Bi2S3, sheet, two layers, parallel, S over S | PBE+D3 | valence band maximum below the vacuum level 6.39 eV